Relaxed structures from a DFT study of Ga on As's site near the interface of pseudomorphic In0.5Ga0.5As on InP(001)

They can include metastable forms and reference structures, such as a clean host or a free molecule. Learned potentials proposed many of the starting structures, and made any amorphous part.

A periodic cell (As55Ga25In72P40, charge -2), relaxed in r2SCAN:
192
Lattice="11.8138 0 0 0 11.8138 0 0 0 35.5036" pbc="T T T"
As 4.373 1.572 0.757
As 10.284 1.561 0.756
As 1.534 4.341 0.758
As 7.434 4.342 0.753
As 4.373 7.473 0.756
As 10.281 7.485 0.758
As 1.522 10.249 0.755
As 7.448 10.246 0.757
In 5.913 0.003 2.206
Ga 2.951 2.954 2.246
Ga 8.858 2.951 2.23
In 0.004 5.918 2.21
In 5.909 5.911 2.218
Ga 2.944 8.859 2.233
In 11.81 11.811 2.228
Ga 8.867 8.87 2.255
As 10.21 4.444 3.65
As 4.297 10.354 3.648
As 1.601 1.467 3.686
As 7.508 1.47 3.673
As 4.303 4.447 3.683
As 1.601 7.376 3.684
As 7.509 7.376 3.68
As 10.211 10.356 3.704
In 11.798 2.963 5.144
Ga 8.875 5.901 5.149
In 5.896 8.882 5.13
Ga 8.85 0.021 5.189
In 5.907 2.953 5.153
Ga 2.952 5.911 5.175
In 0.008 8.863 5.182
Ga 2.96 11.802 5.16
As 4.315 1.472 6.613
As 10.242 1.486 6.615
As 1.586 4.431 6.615
As 7.494 4.446 6.604
As 4.329 7.384 6.609
As 10.21 7.362 6.599
As 7.486 10.327 6.594
As 1.606 10.364 6.618
In 5.932 0.009 8.093
Ga 2.947 2.946 8.087
Ga 8.856 2.956 8.063
In 0.009 5.93 8.104
In 5.906 5.906 8.114
Ga 2.955 8.86 8.073
Ga 8.93 8.906 8.104
In 11.747 11.729 8.166
As 1.595 1.469 9.516
As 4.301 4.42 9.542
As 10.22 4.426 9.546
As 7.511 7.383 9.527
As 4.325 10.331 9.547
As 7.49 1.524 9.558
As 1.617 7.393 9.573
Ga 10.176 10.321 9.57
In 11.765 8.922 10.945
Ga 8.905 11.791 10.949
In 0 2.926 11.007
In 5.897 2.969 11.017
Ga 2.961 5.905 10.996
Ga 8.863 5.923 11.008
In 5.941 8.861 11.017
Ga 2.943 11.811 10.999
As 4.321 1.458 12.482
As 10.199 1.48 12.492
As 1.585 4.439 12.473
As 7.501 4.445 12.486
As 4.327 7.376 12.477
As 10.254 7.359 12.489
As 1.605 10.317 12.479
As 7.488 10.375 12.499
Ga 2.95 2.949 13.901
Ga 8.876 2.967 13.924
Ga 2.97 8.87 13.915
Ga 8.858 8.852 13.883
In 0.003 11.808 13.923
In 5.913 5.913 13.964
In 11.802 5.888 13.975
In 5.89 11.792 13.983
As 1.595 1.498 15.404
As 7.505 1.507 15.408
As 4.304 4.4 15.406
As 10.21 4.398 15.448
As 1.605 7.408 15.404
As 7.514 7.417 15.416
As 10.212 10.307 15.393
As 4.298 10.303 15.45
Ga 2.94 0.003 16.841
Ga 2.952 5.908 16.828
Ga 8.859 5.915 16.844
Ga 8.863 11.813 16.819
In 0.003 2.939 16.908
In 5.906 2.952 16.897
In 5.917 8.858 16.912
In 11.812 8.862 16.884
As 4.362 1.38 18.335
As 10.27 1.368 18.338
As 1.544 4.527 18.333
As 7.443 4.53 18.337
As 4.365 7.28 18.336
As 10.275 7.293 18.337
As 1.53 10.434 18.338
As 7.458 10.44 18.337
In 5.906 0 19.927
In 2.953 2.955 19.884
In 8.857 2.951 19.878
In -0.001 5.906 19.927
In 5.902 5.904 19.936
In 2.95 8.859 19.878
In 8.863 8.863 19.887
In 11.806 11.807 19.939
P 1.467 1.5 21.395
P 7.374 1.5 21.395
P 4.433 4.407 21.401
P 10.341 4.407 21.391
P 1.468 7.406 21.395
P 7.375 7.407 21.395
P 4.434 10.314 21.391
P 10.339 10.313 21.408
In 2.951 0 22.844
In 8.854 0.003 22.85
In 2.949 5.908 22.848
In 8.858 5.907 22.844
In 5.905 2.953 22.889
In 11.811 2.955 22.886
In 0 8.858 22.891
In 5.904 8.862 22.886
P 4.421 1.468 24.348
P 10.329 1.471 24.348
P 1.479 4.439 24.348
P 7.388 4.439 24.347
P 4.422 7.377 24.348
P 10.328 7.374 24.349
P 1.482 10.346 24.348
P 7.385 10.345 24.349
In 5.904 0.001 25.823
In 11.812 0.001 25.822
In 2.951 2.954 25.821
In 8.858 2.955 25.822
In 5.905 5.908 25.822
In 11.811 5.907 25.823
In 2.952 8.862 25.822
In 8.858 8.861 25.822
P 1.474 1.477 27.297
P 7.38 1.478 27.297
P 4.43 4.431 27.297
P 10.337 4.431 27.298
P 1.474 7.384 27.297
P 7.38 7.384 27.298
P 4.43 10.338 27.298
P 10.337 10.338 27.298
In 2.952 0.001 28.777
In 8.859 0.002 28.778
In 5.906 2.954 28.777
In 11.812 2.954 28.776
In 2.952 5.908 28.778
In 8.859 5.907 28.777
In -0.001 8.861 28.777
In 5.905 8.861 28.776
P 4.424 1.484 30.247
P 10.331 1.486 30.247
P 1.481 4.423 30.247
P 7.39 4.422 30.248
P 4.424 7.392 30.248
P 10.331 7.39 30.247
P 1.484 10.329 30.247
P 7.387 10.33 30.246
In 0.002 0.002 31.709
In 5.907 0 31.713
In 0 5.907 31.713
In 5.908 5.908 31.711
In 8.859 8.86 31.749
In 2.953 2.953 31.751
In 8.861 2.955 31.755
In 2.955 8.861 31.755
P 1.472 1.454 33.2
P 7.378 1.454 33.2
P 4.436 4.453 33.195
P 10.344 4.454 33.204
P 1.471 7.361 33.2
P 7.378 7.362 33.2
P 4.437 10.36 33.204
P 10.343 10.361 33.19
In 2.952 0.001 34.721
In 0.001 2.952 34.67
In 5.905 2.955 34.663
In 2.956 5.905 34.716
In 8.861 5.911 34.722
In 5.91 8.86 34.671
In 11.81 8.864 34.66
In 8.865 11.811 34.713

A periodic cell (As55Ga25In72P40, charge -1, net moment 1 μB), relaxed in r2SCAN:
192
Lattice="11.8138 0 0 0 11.8138 0 0 0 35.5036" pbc="T T T"
As 10.29 1.547 0.76
As 4.384 1.557 0.766
As 1.541 4.324 0.762
As 7.445 4.321 0.763
As 4.379 7.461 0.759
As 10.291 7.46 0.769
As 1.531 10.233 0.759
As 7.457 10.227 0.761
Ga 2.958 2.939 2.244
Ga 8.867 2.928 2.236
In 0.008 5.884 2.217
In 5.912 5.894 2.208
Ga 2.952 8.845 2.232
In 0.003 11.795 2.22
In 5.928 11.8 2.204
Ga 8.874 8.846 2.251
As 1.608 1.447 3.688
As 7.524 1.443 3.69
As 4.311 4.431 3.684
As 10.224 4.401 3.677
As 7.519 7.346 3.68
As 1.605 7.357 3.682
As 4.313 10.338 3.654
As 10.218 10.339 3.701
In 5.916 2.936 5.144
Ga 8.877 5.868 5.146
In 5.911 8.855 5.122
Ga 2.98 11.799 5.149
In 11.805 2.907 5.172
Ga 2.955 5.894 5.162
In 0.008 8.842 5.165
Ga 8.865 11.799 5.197
As 4.328 1.463 6.617
As 1.591 4.414 6.612
As 7.512 4.405 6.613
As 10.209 7.344 6.589
As 4.342 7.359 6.599
As 1.632 10.331 6.593
As 7.49 10.304 6.607
As 10.26 1.411 6.676
Ga 2.987 8.854 8.048
Ga 2.961 2.948 8.077
Ga 8.868 2.922 8.084
In 5.91 5.877 8.093
In 11.809 5.901 8.08
Ga 8.904 8.844 8.094
In 5.938 11.811 8.094
In 0.046 11.675 8.203
As 1.615 1.491 9.536
As 4.298 4.426 9.545
As 10.217 4.42 9.549
As 1.616 7.39 9.519
As 7.482 7.369 9.525
As 4.322 10.334 9.546
Ga 10.1 10.344 9.54
As 7.498 1.494 9.579
Ga 2.972 0.029 11.001
In 11.808 2.935 11.015
In 5.906 2.978 11.021
Ga 2.952 5.917 11.005
Ga 8.852 5.926 10.989
In 0.056 8.938 10.954
In 5.929 8.867 11.016
Ga 8.886 11.783 11.034
As 10.227 7.435 12.427
As 4.322 1.49 12.493
As 10.194 1.5 12.508
As 1.571 4.46 12.47
As 7.497 4.469 12.485
As 4.313 7.391 12.475
As 1.61 10.384 12.49
As 7.449 10.383 12.524
Ga 2.941 2.977 13.911
Ga 8.864 2.995 13.933
In 11.797 5.951 13.941
Ga 2.958 8.88 13.921
Ga 8.842 8.886 13.899
In 5.876 0.017 14.009
In 11.801 0.029 13.961
In 5.902 5.929 13.969
As 1.593 1.528 15.413
As 7.504 1.534 15.417
As 4.299 4.418 15.41
As 10.209 4.449 15.418
As 1.593 7.433 15.404
As 7.507 7.435 15.411
As 4.282 10.324 15.444
As 10.206 10.323 15.404
Ga 8.858 0.02 16.831
Ga 2.946 5.925 16.832
Ga 8.853 5.937 16.846
Ga 2.932 0.021 16.853
In 5.901 2.972 16.912
In 11.808 2.983 16.9
In 5.908 8.879 16.912
In 11.805 8.881 16.902
As 4.357 1.395 18.337
As 10.269 1.399 18.327
As 1.539 4.55 18.334
As 7.443 4.551 18.336
As 4.36 7.299 18.331
As 10.268 7.307 18.34
As 1.526 10.453 18.342
As 7.45 10.458 18.334
In 5.902 0.015 19.935
In 11.801 0.019 19.94
In 2.947 2.97 19.889
In 8.854 2.968 19.884
In 5.899 5.922 19.938
In 11.808 5.923 19.937
In 2.947 8.874 19.885
In 8.855 8.88 19.892
P 1.466 1.513 21.395
P 7.374 1.512 21.394
P 4.432 4.42 21.396
P 10.34 4.419 21.393
P 1.467 7.419 21.395
P 7.373 7.42 21.394
P 4.434 10.325 21.392
P 10.338 10.33 21.4
In 2.949 0.01 22.848
In 8.856 5.917 22.849
In 8.854 0.012 22.854
In 5.903 2.963 22.891
In 11.809 2.964 22.892
In 2.949 5.917 22.851
In 5.902 8.871 22.892
In 11.81 8.871 22.892
P 4.423 1.475 24.348
P 10.329 1.477 24.349
P 1.481 4.445 24.349
P 7.388 4.445 24.348
P 4.423 7.383 24.349
P 10.329 7.383 24.347
P 1.482 10.352 24.348
P 7.387 10.352 24.35
In 5.904 0.005 25.826
In 11.811 0.005 25.825
In 2.951 2.958 25.825
In 8.858 2.959 25.825
In 5.904 5.912 25.825
In 11.811 5.912 25.825
In 2.951 8.865 25.825
In 8.858 8.865 25.825
P 1.476 1.478 27.3
P 7.382 1.478 27.3
P 4.432 4.432 27.3
P 10.339 4.432 27.299
P 1.476 7.385 27.3
P 7.382 7.385 27.299
P 4.432 10.339 27.3
P 10.339 10.339 27.3
In 2.953 0 28.779
In 8.86 0 28.78
In -0.001 2.953 28.779
In 5.907 2.953 28.779
In 2.953 5.907 28.78
In 8.86 5.906 28.779
In 0 8.86 28.779
In 5.906 8.86 28.778
P 4.427 1.481 30.251
P 10.334 1.481 30.252
P 1.484 4.419 30.251
P 7.392 4.418 30.252
P 4.427 7.388 30.252
P 10.334 7.387 30.25
P 1.486 10.325 30.251
P 7.391 10.325 30.251
In 0.001 5.901 31.713
In 5.909 5.902 31.713
In 0.004 11.808 31.712
In 5.908 11.808 31.713
In 2.955 2.947 31.753
In 8.862 2.948 31.755
In 2.956 8.855 31.756
In 8.861 8.853 31.751
P 1.476 1.445 33.205
P 7.382 1.444 33.205
P 4.441 4.444 33.203
P 10.347 4.445 33.208
P 1.474 7.351 33.204
P 7.382 7.351 33.206
P 10.348 10.348 33.199
P 4.441 10.353 33.208
In 0.004 2.941 34.667
In 5.91 2.944 34.664
In 2.957 5.895 34.715
In 8.864 5.897 34.722
In 0 8.848 34.665
In 5.913 8.851 34.667
In 2.957 11.805 34.722
In 8.868 11.799 34.712

A periodic cell (As55Ga25In72P40), relaxed in HSE06:
192
Lattice="11.8138 0 0 0 11.8138 0 0 0 35.5036" pbc="T T T"
As 10.293 1.519 0.742
As 1.541 4.301 0.746
As 4.382 7.435 0.74
As 1.53 10.215 0.739
As 7.457 10.206 0.745
As 4.391 1.525 0.758
As 7.451 4.297 0.752
As 10.301 7.413 0.763
Ga 2.957 2.911 2.227
Ga 8.872 2.894 2.225
In 0.004 5.829 2.218
In 5.911 5.865 2.181
Ga 2.949 8.819 2.206
Ga 8.877 8.812 2.224
In 0.002 11.768 2.196
In 5.935 11.771 2.194
As 4.313 10.31 3.643
As 1.597 1.415 3.682
As 7.531 1.409 3.696
As 10.241 4.33 3.708
As 4.319 4.402 3.67
As 1.598 7.326 3.665
As 7.521 7.308 3.661
As 10.222 10.31 3.683
In 5.918 2.908 5.125
Ga 8.873 5.823 5.129
Ga 2.949 5.86 5.137
In 0.002 8.811 5.133
In 5.905 8.811 5.084
Ga 2.984 11.781 5.132
In 11.8 2.812 5.222
Ga 8.868 11.746 5.197
As 4.329 1.447 6.61
As 1.578 4.385 6.604
As 7.521 4.355 6.61
As 4.358 7.315 6.572
As 10.207 7.317 6.566
As 1.644 10.277 6.572
As 7.453 10.275 6.593
As 10.266 1.279 6.78
Ga 3.03 8.828 8.014
Ga 8.84 8.773 8.034
Ga 2.961 2.937 8.063
Ga 8.87 2.884 8.106
In 5.909 5.832 8.068
In 11.793 5.872 8.056
In 5.926 11.797 8.089
In 0.166 11.565 8.294
As 4.289 4.421 9.541
As 10.213 4.416 9.547
As 1.632 7.368 9.461
As 7.436 7.354 9.514
As 4.314 10.333 9.544
Ga 9.917 10.345 9.529
As 1.623 1.501 9.567
As 7.46 1.495 9.589
In 0.229 8.986 10.921
Ga 3.014 0.067 11.018
In 5.907 3.014 11.037
In 11.8 2.951 11.026
Ga 2.953 5.92 11.01
Ga 8.851 5.95 10.963
In 5.914 8.877 11.016
Ga 8.822 0.022 11.095
As 10.228 7.567 12.315
As 4.334 1.537 12.516
As 10.191 1.525 12.521
As 1.552 4.487 12.47
As 7.502 4.512 12.486
As 4.307 7.405 12.479
As 7.401 10.406 12.543
As 1.634 10.459 12.519
Ga 2.929 3.014 13.933
Ga 8.858 3.032 13.946
In 11.789 6.04 13.889
Ga 2.963 8.898 13.942
Ga 8.839 8.94 13.899
In 5.864 0.062 14.043
In 11.785 0.067 13.995
In 5.899 5.955 13.981
As 1.585 1.56 15.429
As 7.503 1.569 15.434
As 4.302 4.448 15.422
As 10.22 4.518 15.384
As 1.577 7.464 15.409
As 7.51 7.466 15.402
As 10.206 10.351 15.421
As 4.281 10.354 15.459
Ga 2.941 5.951 16.849
Ga 2.924 0.047 16.88
Ga 8.857 0.053 16.857
In 5.896 3 16.933
In 11.801 3.039 16.896
Ga 8.853 5.969 16.855
In 5.914 8.906 16.92
In 11.801 8.906 16.925
As 10.276 1.446 18.331
As 1.535 4.572 18.349
As 7.444 4.574 18.345
As 4.364 7.331 18.336
As 7.448 10.477 18.35
As 4.359 1.422 18.354
As 10.268 7.334 18.355
As 1.52 10.47 18.361
In 2.942 2.99 19.909
In 8.851 2.992 19.904
In 5.897 5.944 19.949
In 2.948 8.893 19.905
In 8.852 8.9 19.913
In 5.899 0.033 19.954
In 11.796 0.049 19.95
In 11.805 5.943 19.955
P 1.466 1.528 21.405
P 7.375 1.527 21.401
P 4.433 4.439 21.402
P 10.34 4.437 21.403
P 1.469 7.433 21.404
P 7.372 7.433 21.403
P 4.433 10.342 21.403
P 10.339 10.352 21.404
In 2.947 0.022 22.861
In 8.852 0.025 22.865
In 5.901 2.977 22.897
In 11.807 2.977 22.901
In 2.948 5.93 22.863
In 8.854 5.93 22.861
In 5.901 8.882 22.901
In 11.809 8.887 22.896
P 10.333 7.394 24.349
P 4.425 1.485 24.35
P 10.331 1.486 24.354
P 1.482 4.453 24.353
P 7.389 4.452 24.351
P 4.425 7.391 24.353
P 1.482 10.36 24.352
P 7.388 10.36 24.353
In 5.903 0.01 25.828
In 11.811 0.009 25.828
In 2.951 2.963 25.827
In 8.857 2.963 25.828
In 5.904 5.916 25.828
In 11.81 5.918 25.827
In 2.95 8.87 25.827
In 8.858 8.87 25.826
P 1.478 1.478 27.299
P 7.385 1.478 27.299
P 4.434 4.432 27.299
P 10.342 4.432 27.298
P 1.478 7.386 27.299
P 7.385 7.385 27.298
P 4.434 10.339 27.299
P 10.341 10.339 27.299
In 0 2.948 28.774
In 5.907 2.95 28.774
In 2.953 5.903 28.775
In 8.86 5.902 28.773
In 0 8.856 28.774
In 5.906 8.856 28.773
In 2.953 11.81 28.774
In 8.861 11.809 28.775
P 4.431 1.472 30.245
P 10.338 1.47 30.248
P 1.487 4.411 30.245
P 7.394 4.411 30.246
P 4.431 7.379 30.247
P 10.337 7.378 30.244
P 1.488 10.318 30.245
P 7.393 10.318 30.245
In 2.956 2.936 31.739
In 8.862 2.935 31.74
In 0.001 5.888 31.701
In 5.91 5.889 31.704
In 2.956 8.843 31.74
In 8.861 8.84 31.737
In 0.004 11.793 31.705
In 5.909 11.797 31.702
P 1.48 1.431 33.195
P 7.384 1.43 33.195
P 4.444 4.425 33.196
P 10.35 4.427 33.195
P 1.477 7.336 33.192
P 7.386 7.336 33.197
P 4.443 10.336 33.195
P 10.351 10.325 33.193
In 0.003 2.921 34.647
In 5.912 8.832 34.647
In 5.91 2.922 34.651
In 2.955 5.875 34.692
In 8.864 5.874 34.7
In -0.001 8.818 34.652
In 2.96 11.786 34.699
In 8.867 11.778 34.689

A periodic cell (As55Ga25In72P40, charge -1, net moment 1 μB), relaxed in HSE06:
192
Lattice="11.8138 0 0 0 11.8138 0 0 0 35.5036" pbc="T T T"
As 4.386 1.548 0.745
As 10.292 1.538 0.739
As 1.539 4.325 0.741
As 7.444 4.322 0.742
As 4.381 7.452 0.738
As 10.293 7.45 0.748
As 1.529 10.235 0.738
As 7.455 10.229 0.74
Ga 2.958 2.935 2.226
Ga 8.868 2.923 2.217
In 0.007 5.88 2.201
In 5.912 5.889 2.191
Ga 2.952 8.841 2.212
Ga 8.874 8.842 2.231
In 0.003 11.791 2.204
In 5.928 11.797 2.189
As 4.317 10.333 3.639
As 1.603 1.445 3.674
As 7.521 1.439 3.676
As 4.317 4.426 3.67
As 10.23 4.395 3.663
As 7.514 7.343 3.664
As 1.601 7.353 3.667
As 10.223 10.334 3.686
In 5.917 2.932 5.133
Ga 2.955 5.889 5.15
Ga 8.876 5.862 5.132
In 5.909 8.85 5.109
Ga 2.981 11.796 5.136
In 11.804 2.901 5.164
In 0.007 8.837 5.153
Ga 8.866 11.793 5.187
As 4.332 1.46 6.609
As 1.586 4.41 6.604
As 7.508 4.4 6.605
As 10.212 7.337 6.577
As 4.346 7.355 6.59
As 1.631 10.324 6.582
As 7.482 10.299 6.597
As 10.266 1.403 6.673
Ga 2.99 8.851 8.043
Ga 2.962 2.946 8.072
Ga 8.868 2.917 8.081
In 5.91 5.871 8.086
In 11.807 5.898 8.074
Ga 8.897 8.833 8.083
In 5.938 11.808 8.089
In 0.061 11.673 8.198
As 1.614 1.493 9.54
As 4.301 4.425 9.544
As 10.22 4.419 9.548
As 1.614 7.385 9.514
As 7.473 7.364 9.523
As 4.325 10.333 9.545
Ga 10.093 10.347 9.536
As 7.49 1.495 9.579
Ga 2.976 0.03 11.005
In 11.807 2.936 11.018
In 5.905 2.98 11.022
Ga 2.952 5.916 11.007
Ga 8.851 5.926 10.991
In 0.07 8.934 10.959
In 5.928 8.867 11.017
Ga 8.878 11.79 11.044
As 10.231 7.44 12.429
As 4.326 1.494 12.501
As 10.197 1.505 12.517
As 1.565 4.46 12.477
As 7.492 4.47 12.492
As 4.316 7.392 12.481
As 1.609 10.388 12.499
As 7.44 10.383 12.532
Ga 2.939 2.979 13.922
Ga 8.862 2.998 13.945
In 11.794 5.954 13.945
Ga 2.958 8.882 13.932
Ga 8.842 8.889 13.909
In 5.874 0.02 14.018
In 11.799 0.031 13.969
In 5.901 5.931 13.976
As 1.587 1.528 15.426
As 7.498 1.534 15.432
As 4.303 4.423 15.423
As 10.213 4.454 15.43
As 1.586 7.433 15.416
As 7.502 7.434 15.423
As 10.209 10.327 15.417
As 4.286 10.328 15.458
Ga 2.93 0.024 16.871
Ga 8.857 0.022 16.85
In 5.899 2.975 16.924
In 11.807 2.985 16.912
Ga 2.944 5.928 16.85
Ga 8.852 5.939 16.864
In 5.907 8.881 16.924
In 11.804 8.882 16.914
As 10.271 1.407 18.347
As 4.362 7.307 18.35
As 4.359 1.403 18.356
As 1.535 4.546 18.353
As 7.439 4.547 18.355
As 10.27 7.315 18.358
As 1.522 10.449 18.361
As 7.446 10.454 18.354
In 5.9 0.017 19.95
In 2.945 2.972 19.908
In 8.853 2.97 19.903
In 2.946 8.876 19.904
In 8.854 8.881 19.911
In 11.8 0.021 19.954
In 5.897 5.924 19.952
In 11.807 5.925 19.951
P 1.465 1.512 21.409
P 7.373 1.512 21.407
P 4.431 4.423 21.41
P 10.339 4.422 21.406
P 1.467 7.418 21.408
P 7.372 7.419 21.408
P 4.432 10.329 21.406
P 10.337 10.333 21.413
In 2.948 0.011 22.86
In 8.853 0.013 22.864
In 5.902 2.965 22.898
In 11.808 2.965 22.899
In 2.947 5.919 22.863
In 8.855 5.918 22.86
In 5.901 8.872 22.899
In 11.809 8.872 22.899
P 4.423 1.477 24.354
P 10.329 1.478 24.355
P 1.479 4.445 24.355
P 7.387 4.445 24.354
P 4.422 7.384 24.355
P 10.329 7.384 24.353
P 1.48 10.352 24.354
P 7.385 10.352 24.356
In 5.903 0.006 25.828
In 11.81 0.005 25.827
In 2.95 2.958 25.827
In 8.857 2.959 25.827
In 5.904 5.912 25.827
In 11.81 5.912 25.827
In 2.95 8.866 25.827
In 8.857 8.865 25.827
P 1.475 1.478 27.299
P 7.382 1.478 27.299
P 4.431 4.431 27.299
P 10.338 4.432 27.299
P 1.475 7.385 27.299
P 7.382 7.385 27.298
P 4.431 10.338 27.299
P 10.338 10.338 27.299
In 2.953 -0.001 28.774
In 8.859 -0.001 28.775
In 5.906 2.953 28.774
In 11.812 2.952 28.774
In 2.952 5.906 28.775
In 8.859 5.905 28.774
In -0.001 8.859 28.774
In 5.905 8.859 28.773
P 4.427 1.478 30.243
P 10.334 1.479 30.244
P 1.483 4.418 30.243
P 7.391 4.418 30.243
P 4.427 7.386 30.244
P 10.334 7.384 30.242
P 1.485 10.325 30.243
P 7.39 10.325 30.242
In 2.954 2.946 31.739
In 8.862 2.946 31.741
In 0 5.899 31.703
In 5.909 5.9 31.703
In 2.955 8.854 31.741
In 8.86 8.851 31.737
In 0.003 11.806 31.702
In 5.908 11.806 31.703
P 1.476 1.445 33.19
P 7.382 1.444 33.19
P 4.44 4.44 33.187
P 10.347 4.44 33.192
P 1.474 7.351 33.189
P 7.383 7.351 33.191
P 4.44 10.348 33.192
P 10.348 10.344 33.184
In 5.909 2.941 34.648
In 0 8.845 34.648
In 0.003 2.939 34.65
In 2.956 5.892 34.693
In 8.864 5.894 34.7
In 5.912 8.848 34.651
In 2.957 11.802 34.7
In 8.867 11.797 34.691

A periodic cell (As55Ga25In72P40, charge -2), relaxed in HSE06:
192
Lattice="11.8138 0 0 0 11.8138 0 0 0 35.5036" pbc="T T T"
As 4.375 1.568 0.737
As 10.286 1.556 0.737
As 1.532 4.346 0.739
As 7.433 4.346 0.735
As 4.375 7.469 0.737
As 10.282 7.481 0.738
As 1.52 10.254 0.736
As 7.446 10.251 0.738
In 5.914 0.004 2.19
Ga 2.951 2.954 2.23
Ga 8.858 2.951 2.214
In 0.003 5.919 2.194
In 5.908 5.91 2.202
Ga 2.945 8.859 2.216
Ga 8.867 8.869 2.238
In 11.809 11.811 2.214
As 10.215 4.444 3.636
As 4.304 10.354 3.634
As 1.597 1.468 3.673
As 7.503 1.47 3.66
As 4.308 4.446 3.671
As 1.597 7.377 3.671
As 7.504 7.375 3.667
As 10.216 10.355 3.691
In 5.908 2.953 5.144
In 11.799 2.964 5.134
Ga 8.874 5.899 5.138
In 5.894 8.88 5.12
Ga 2.961 11.802 5.15
Ga 8.85 0.019 5.179
Ga 2.952 5.91 5.165
In 0.009 8.863 5.174
As 4.32 1.472 6.607
As 10.245 1.489 6.606
As 1.582 4.431 6.61
As 7.491 4.445 6.599
As 4.332 7.384 6.603
As 10.214 7.361 6.591
As 7.478 10.327 6.585
As 1.604 10.363 6.61
In 5.932 0.007 8.09
Ga 2.949 2.947 8.085
Ga 8.856 2.954 8.062
In 0.007 5.929 8.1
In 5.906 5.905 8.109
Ga 2.954 8.859 8.072
Ga 8.926 8.905 8.099
In 11.752 11.736 8.157
As 1.594 1.472 9.519
As 4.306 4.422 9.544
As 10.224 4.425 9.548
As 7.504 7.38 9.528
As 4.33 10.331 9.549
As 7.483 1.523 9.559
As 1.614 7.389 9.572
Ga 10.184 10.322 9.572
In 0 2.927 11.012
In 5.896 2.968 11.02
Ga 2.961 5.905 11.002
Ga 8.862 5.922 11.013
In 5.941 8.861 11.021
In 11.771 8.916 10.955
Ga 2.943 11.811 11.005
Ga 8.903 11.795 10.959
As 4.325 1.46 12.491
As 10.204 1.484 12.504
As 1.581 4.438 12.483
As 7.495 4.443 12.495
As 4.332 7.376 12.486
As 10.257 7.357 12.499
As 1.603 10.317 12.49
As 7.482 10.374 12.51
Ga 2.95 2.948 13.915
Ga 8.874 2.968 13.939
Ga 2.969 8.869 13.93
Ga 8.857 8.851 13.896
In 0.002 11.807 13.934
In 5.912 5.912 13.972
In 11.802 5.888 13.984
In 5.889 11.793 13.993
As 1.591 1.495 15.42
As 7.501 1.504 15.425
As 4.309 4.401 15.422
As 1.601 7.404 15.421
As 7.509 7.412 15.432
As 10.218 10.308 15.409
As 10.216 4.4 15.464
As 4.303 10.305 15.465
Ga 2.953 5.906 16.85
Ga 8.864 11.81 16.84
Ga 2.941 0.001 16.862
In 0.004 2.938 16.922
In 5.908 2.952 16.913
Ga 8.859 5.914 16.865
In 0 8.861 16.899
In 5.917 8.857 16.925
As 4.365 1.385 18.357
As 10.273 1.373 18.359
As 1.541 4.521 18.355
As 7.442 4.524 18.36
As 4.369 7.286 18.358
As 10.278 7.298 18.358
As 1.529 10.428 18.36
As 7.455 10.433 18.358
In 5.908 0 19.944
In 2.954 2.955 19.906
In 8.86 2.951 19.9
In 0.001 5.907 19.944
In 2.952 8.859 19.9
In 8.864 8.863 19.907
In 5.905 5.905 19.952
In 11.809 11.808 19.955
P 1.47 1.497 21.411
P 7.377 1.497 21.411
P 4.435 4.409 21.416
P 10.343 4.409 21.408
P 1.471 7.404 21.411
P 7.378 7.405 21.411
P 4.436 10.316 21.408
P 10.342 10.315 21.422
In 2.954 0 22.858
In 8.858 0.002 22.863
In 0 2.954 22.896
In 5.908 2.952 22.898
In 2.953 5.908 22.861
In 8.861 5.906 22.858
In 0.002 8.858 22.9
In 5.907 8.861 22.896
P 4.425 1.469 24.356
P 10.332 1.471 24.357
P 1.481 4.437 24.357
P 7.39 4.438 24.356
P 4.425 7.377 24.356
P 10.332 7.375 24.357
P 1.483 10.344 24.356
P 7.388 10.344 24.358
In 0 0 25.826
In 5.907 0 25.827
In 2.954 2.954 25.826
In 8.861 2.954 25.826
In 0 5.907 25.827
In 5.907 5.907 25.826
In 2.954 8.861 25.826
In 8.861 8.86 25.826
P 1.476 1.477 27.299
P 7.382 1.477 27.299
P 4.432 4.431 27.299
P 10.338 4.431 27.299
P 1.476 7.384 27.299
P 7.382 7.384 27.299
P 4.431 10.338 27.299
P 10.339 10.338 27.299
In 2.954 0 28.774
In 8.86 0.001 28.775
In 0 2.954 28.773
In 5.907 2.954 28.775
In 2.954 5.908 28.775
In 8.861 5.907 28.774
In 0.001 8.861 28.774
In 5.907 8.861 28.773
P 4.425 1.484 30.241
P 10.332 1.486 30.241
P 1.481 4.424 30.241
P 7.389 4.424 30.242
P 4.425 7.392 30.242
P 10.332 7.39 30.241
P 1.483 10.331 30.241
P 7.387 10.331 30.24
In 0.001 0.003 31.701
In 5.906 0 31.706
In 2.952 2.954 31.739
In 8.861 2.955 31.743
In 0 5.907 31.706
In 5.908 5.909 31.703
In 2.954 8.862 31.743
In 8.859 8.86 31.738
P 1.471 1.458 33.187
P 7.378 1.457 33.187
P 4.435 4.452 33.182
P 10.343 4.453 33.191
P 1.47 7.364 33.187
P 7.378 7.365 33.186
P 4.436 10.359 33.191
P 10.342 10.36 33.178
In 5.904 2.956 34.648
In 11.81 8.866 34.646
In 2.951 0.002 34.702
In 0 2.953 34.655
In 2.954 5.906 34.696
In 8.86 5.912 34.702
In 5.909 8.862 34.655
In 8.864 11.812 34.694
